When CaCsH2F in P4/mmm is calculated with r2SCAN, the conduction-band effective mass is 0.48 m₀.
When Re3CsS4Br2 in P21/c is calculated with r²SCAN+rVV10, the conduction-band effective mass is 1.90 m₀.
When Pb3ZrF10 in Cmcm is calculated with r2SCAN, the conduction-band effective mass is 1.40 m₀.
When GaCrF5 (gallium chromium fluoride) in Immm is calculated with r²SCAN+U, the conduction-band effective mass is 1.50 m₀.